First-principles data

r2SCAN meta-GGA predicts that ruthenium monosilicide (Pm-3m) (compressive loading in the [111] direction, uniaxial stress state) has a Young's modulus (at small strain) of 207 GPa.